Compound; Space group; Theory; Remark; Enthalpy of mixing ΔH_mix from the Pm-3m end members CaSn3Se4 and CaSn3S4 [meV per atom]
CaSn3Se2S2; P4/mmm; r2SCAN; doubtful: the cell and its end members may not have kept one structure; 17.80